DFT results

[r²SCAN] orthorhombic Ta3Nb2Fe (Cmmm, #65), (100) surface, 9.0 Å film: magnetization M = 0.2 μB/atom
[HISS] tetragonal chromium dibromide (P4_2/mnm, #136), (001) surface, 5.6 Å film: magnetization M = 1.3 μB/atom
[PBEsol] orthorhombic Rh21NiPt2 (Immm, #71): magnetization M = 0.0 μB/atom
[HISS] orthorhombic MnPd4Zn3 (Pmmm, #47): magnetization M = 0.6 μB/atom